DFT results

We ran r2SCAN with spin–orbit coupling on holes in Bi2MgSe4 (R-3m) (remark: The undoped crystal's own electrons and holes change the coefficient by 10 μV/K or more up to 10¹⁸ per cm³ at 600 K and up to 10¹⁹ at 900 K, and the second set's often at heavier doping and lower temperature too. Those values, of which some even have their sign reversed, hang on the gap, and on giving electrons and holes the same relaxation time. r2SCAN usually makes a gap too narrow. HSE06 gives these bands a gap of 0.51 eV) and found that its S (900 K, doping 1e+21 cm⁻³) is 137 μV K⁻¹. When p-type conduction in ZnS (zinc sulfide) (#156) is calculated with r2SCAN with spin–orbit coupling, the S (900 K, doping 1e+18 cm⁻³) is 729 μV K⁻¹, the S (900 K, doping 1e+19 cm⁻³) is 531 μV K⁻¹, the S (900 K, doping 1e+20 cm⁻³) is 335 μV K⁻¹ and the S (900 K, doping 1e+21 cm⁻³) is 154 μV K⁻¹.